DFT results

PBE+D3 predicts that Ga3P2Sb [I-4m2] has an elastic modulus C33 of 100.5 GPa, an elastic modulus C44 of 48.28 GPa, a Poisson's ratio (Voigt–Reuss–Hill average) of 0.243, a theoretical Vickers hardness (Hv, empirical model) of 5.988 GPa, a longitudinal acoustic velocity (polycrystalline average) of 5.032 km/s and a vt (polycrystal) of 2.931 km/s. DFT (r2SCAN) gives SiO2 (silica) [Cmcm] a longest O bond length in the first coordination shell of 1.613 Å.